We ran r2SCAN+rVV10 on a free-standing (101) slab of tetragonal (P42/nmc) HfO2 with 6 cation layers (bare slab, Sm-doped in the central layers, 2 Hf replaced and 1 O removed per 45 Å² cell, indexed to a 3.6 × 3.6 × 5.2 Å cell) (remark: not checked against measurements; the doped film is only metastable) and found that its solution energy (taking up bixbyite Sm2O3 and giving off monoclinic HfO2) is -0.147 eV per Sm and its magnitude of the doping-induced change in the vacuum-level step is 0.46 eV.